Simulation summary

When Mg6Zr3Sc5 (Amm2) is calculated with r²SCAN, the mean density of states in a window of roughly ±0.4 eV centred on EF is 0.820 states/eV per atom.

We ran GGA-PBEsol on Pt6Pd2Cu (P-6m2) and found that its mean density of states in a window of roughly ±0.4 eV centred on EF is 1.306 states/eV per atom.

We ran r²SCAN on niobium at the titanium position in cubic Laves phase Cr₂Ti (1-in-8 replacement) and found that its mean density of states in a window of roughly ±0.4 eV centred on EF is 0.576 states/eV per atom.

We ran GGA-PBEsol on trigonal ordered NdAlSi₀.₅Ge₁.₅ (P3m1) and found that its mean density of states in a window of roughly ±0.4 eV centred on EF is 1.623 states/eV per atom, its degree of spin polarisation around EF is 83.36 %, its highest spin magnetic moment among all atomic sites is 3.293 μ_B and its mixing energy relative to NdAlSi₂ and NdAlGe₂ in the P3̄m1 structure is -5.441 meV/atom.